When monoclinic strontium chromium iron oxide (Sr4CrFeO6) in C2/m (uniaxial strain ∥ [001]: +1.6%, transverse dimensions constant) is calculated with r2SCAN, the average nearest-neighbor distance is 2.170 Å, the shortest center-to-vertex distance in the Sr coordination polyhedron is 2.512 Å and the longest Sr–neighbour distance in the first coordination sphere is 2.680 Å.
We ran r2SCAN on rhombohedral intermetallic Ni2CuSn4 in R-3m (ε_biax = +2% in the (0001) plane, all other strains zero) and found that its average nearest-neighbor distance is 2.601 Å, its shortest center-to-vertex distance in the Cu coordination polyhedron is 2.504 Å and its longest Cu–neighbour distance in the first coordination sphere is 2.798 Å.
When VNiGe in P-6m2 (+1.5% shear strain between [0001] and [1-100]) is calculated with r2SCAN, the average nearest-neighbor distance is 2.432 Å, the shortest center-to-vertex distance in the V coordination polyhedron is 2.668 Å and the longest V–neighbour distance in the first coordination sphere is 2.728 Å.
We ran r2SCAN on tetragonal tantalum carbide (Ta2C) in I4/mcm (with the lattice vectors of Ta2B) and found that its average nearest-neighbor distance is 2.453 Å and its ⟨d⟩ from the C site to its 10 NNs is 2.457 Å.
When tetragonal intermetallic Co3In2 in P4/mmm is calculated with r2SCAN, the average nearest-neighbor distance is 2.622 Å, the unit cell dimension a is 3.053 Å, the c is 15.39 Å and the ⟨d⟩ from the In site to its 8 NNs is 2.694 Å.
We ran PBEsol on Pt7Co in Fm-3m (on the lattice of Ru7Co) and found that its average nearest-neighbor distance is 2.640 Å and its ⟨d⟩ from the Pt site to its 12 NNs is 2.640 Å.
We ran PBEsol on orthorhombic plutonium ruthenium boride (PuRuB4) in Cmmm (uniaxial strain ∥ [010]: +3%, transverse dimensions constant) (remark: not the ground state) and found that its average nearest-neighbor distance is 1.993 Å, its shortest center-to-vertex distance in the B coordination polyhedron is 1.753 Å and its longest B–neighbour distance in the first coordination sphere is 1.894 Å.
We ran PBEsol on rhombohedral intermetallic CaCoPd2Ga4 in R-3m (with the lattice vectors of CaCoNi2Ga4) and found that its average nearest-neighbor distance is 2.504 Å and its ⟨d⟩ from the Pd site to its 10 NNs is 2.632 Å.
When orthorhombic molybdenum sulfide (MoS3) in Pnma (ε_biax = +2.4% in the (001) plane, all other strains zero) is calculated with r²SCAN+rVV10, the average nearest-neighbor distance is 2.189 Å, the shortest center-to-vertex distance in the S coordination polyhedron is 2.102 Å and the longest S–neighbour distance in the first coordination sphere is 2.534 Å.
When tetragonal ordered Hg0.4Zn0.6Te in I-4m2 (ε_biax = +3% in the (001) plane, all other strains zero) is calculated with r2SCAN, the average nearest-neighbor distance is 2.765 Å, the shortest center-to-vertex distance in the Te coordination polyhedron is 2.716 Å and the longest Te–neighbour distance in the first coordination sphere is 2.877 Å.
When hexagonal V2CO in P6_3/mmc (+2.4% shear deformation between [0001] and [1-100]) is calculated with r2SCAN, the average nearest-neighbor distance is 2.031 Å, the shortest center-to-vertex distance in the V coordination polyhedron is 1.986 Å and the longest V–neighbour distance in the first coordination sphere is 2.251 Å.
When Co2Ni9As in P4/mmm (-2.4% biaxial strain in the (001) plane, other dimensions held) is calculated with PBEsol, the average nearest-neighbor distance is 2.406 Å, the shortest center-to-vertex distance in the Co coordination polyhedron is 2.406 Å and the longest Co–neighbour distance in the first coordination sphere is 2.423 Å.
We ran HSE06 on tetragonal sodium copper vanadium sulfide (NaCu2VS4) in P-42m (uniaxial strain ∥ [110]: +2.4%, transverse dimensions constant) and found that its average nearest-neighbor distance is 2.284 Å, its shortest center-to-vertex distance in the S coordination polyhedron is 2.168 Å and its longest S–neighbour distance in the first coordination sphere is 2.327 Å.
When AlCuS2 in R-3m (on the lattice of ScCuS2) is calculated with HSE06, the average nearest-neighbor distance is 2.309 Å and the ⟨d⟩ from the Al site to its 6 NNs is 2.539 Å.
We ran r2SCAN on tetragonal ordered GaP0.25As0.25Sb0.5 in I-42m (with the lattice vectors of In4PAsSb2) and found that its average nearest-neighbor distance is 2.684 Å and its ⟨d⟩ from the Ga site to its 4 NNs is 2.722 Å.
We ran PBEsol on orthorhombic intermetallic Fe3Ni in Immm (with the lattice vectors of Fe3Pt) and found that its average nearest-neighbor distance is 2.506 Å and its ⟨d⟩ from the Ni site to its 14 NNs is 2.695 Å.